Calculated properties

## Ti2HfCN2 (Immm), under 16 GPa pressure
vdW-DF-C09 results
density of states N(E) averaged over approximately EF ± 0.2 eV: 0.311 states/eV per atom

## CoNi2Cu3Sn2 (Pm), +3% uniaxial strain along [100]
DFT-LDA results
density of states N(E) averaged over approximately EF ± 0.2 eV: 0.598 states/eV per atom
strain energy: 3.875 meV per atom
uniaxial tensile stress (negative in compression): 3.209 GPa

## BeCo2Ge (Fm-3m)
WC results
density of states N(E) averaged over approximately EF ± 0.2 eV: 0.488 states/eV per atom
average electron speed at the Fermi level: 2.916 10⁵ m/s

## MoReS4 (P-6m2), under 2 GPa pressure
DFT-LDA results
density of states N(E) averaged over approximately EF ± 0.2 eV: 0.512 states/eV per atom

## AuSn2 (I4/mmm), -2.4% biaxial strain in the (001) plane
DFT (PBE) results
remark: doubtful: the k-mesh, or the interpolation on it, may be too coarse
density of states N(E) averaged over approximately EF ± 0.2 eV: 0.359 states/eV per atom
average electron speed at the Fermi level: 9.318 10⁵ m/s

## Nb2V2CN3 (Imm2), +3% strain along the [001] axis, no transverse cell relaxation
LDA+SOC results
density of states N(E) averaged over approximately EF ± 0.2 eV: 0.524 states/eV per atom

## In2NP (P3m1)
DFT (PBE) results
density of states N(E) averaged over approximately EF ± 0.2 eV: 0.125 states/eV per atom

## BiRuFe2O6 (R3)
DFT (PBE) results
remark: not the ground state
density of states N(E) averaged over approximately EF ± 0.2 eV: 0.793 states/eV per atom
spin polarization near EF: 4.37 %
maximum local spin moment: 3.860 Bohr magnetons

## IrRhCu6 (P-6m2)
DFT (PBE) results
density of states N(E) averaged over approximately EF ± 0.2 eV: 0.889 states/eV per atom

## TaMoSe2Te2 (P-6m2)
r2SCAN meta-GGA results
density of states N(E) averaged over approximately EF ± 0.2 eV: 0.532 states/eV per atom

## Heusler MnFe2Al (Fm-3m)
AM05 results
remark: doubtful
density of states N(E) averaged over approximately EF ± 0.2 eV: 0.546 states/eV per atom
spin polarization near EF: 84.12 %

## TaWN2 (P-3m1)
DFT (PBE) results
density of states N(E) averaged over approximately EF ± 0.2 eV: 0.416 states/eV per atom
average electron speed at the Fermi level: 5.912 10⁵ m/s

## LiBe2SnGe (P4/nmm)
r2SCAN meta-GGA results
remark: doubtful
density of states N(E) averaged over approximately EF ± 0.2 eV: 0.159 states/eV per atom

## SnP (I4mm)
r2SCAN meta-GGA results
density of states N(E) averaged over approximately EF ± 0.2 eV: 0.244 states/eV per atom
average electron speed at the Fermi level: 13.82 10⁵ m/s

## NbMo (Cmmm), +1.8% shear strain between [010] and [001]
RPBE results
density of states N(E) averaged over approximately EF ± 0.2 eV: 0.621 states/eV per atom
average electron speed at the Fermi level: 7.649 10⁵ m/s

## Ba2TiRuO6 (P4/mmm), biaxial ε∥ = -3%, (001) plane
r2SCAN meta-GGA results
density of states N(E) averaged over approximately EF ± 0.2 eV: 0.161 states/eV per atom
spin polarization near EF: -11.44 %
maximum local spin moment: 1.251 Bohr magnetons